DFT results

Calculations on Tl₂HgSiTe₄(310) surface [I4̄2m] with r2SCAN meta-GGA yield a surface energy σ of 0.21 J/m^2.

Calculations on Sr₂Rh₄SnSb₃(103) surface [P4̄m2] with learned potential, on a structure that it relaxed and DFT didn't yield an E_ads of CO (MLIP energy and geometry, no DFT relaxation) of -1.74 eV.

Experimentally, CuNbO3 (monoclinic, C2/m) has a band gap of 2.0 eV. With HSEsol, we obtain for CuNbO₃ [R3c] a calculated Eg of 2.04 eV.

Calculations on WRu4Ga3 [R-3m] with r2SCAN meta-GGA yield a magnetic moment of 0.00 μB/atom.

With HSE06 hybrid DFT, we obtain for Tl₂MgSe₂ [R3̄m] a calculated smallest direct band-gap energy Eg,dir of 1.58 eV.

Calculations on Ca5Au2 [C2/c] with r2SCAN meta-GGA yield a compression modulus of 31 GPa.

With r2SCAN meta-GGA, we obtain for Rh₃Cu₂ [R3̄m] a G of 99 GPa and a Young's modulus E of 258 GPa.

Calculations on CaIr2Ge2 [I4/mmm] with r2SCAN meta-GGA yield a V/N of 17.9 Å³/atom.

Calculations on Ca5Ag3 [I4/mcm] with r2SCAN meta-GGA yield a compression modulus of 32 GPa.

With r2SCAN meta-GGA, we obtain for Sr8Bi5I [I-4] a density of 5.86 g cm⁻³, an energy relative to competing phases of -21 meV atom⁻¹ and an E_coh of 3.17 eV/atom.

With r2SCAN meta-GGA, we obtain for TaMoO₅ [C2/c] a maximum local moment m_max of 0.48 μB, a magnetization of 0.00 T and an energy advantage of parallel spin alignment over the best alternative arrangement of -5 meV per magnetic atom.

Calculations on Sb₂TeS₅(110) surface [Pmmn] with r2SCAN+rVV10 (remark: perhaps lowered by a distortion) yield a surface energy σ of 0.28 J/m^2.